Computed values

Task: estimate the vdW-DF2 result for Sr2YFeO6 (Fm-3m) (remark: not the ground state).
Answer: minimum optical phonon frequency ω_min at the Γ point (imaginary modes negative) -139.0 cm-1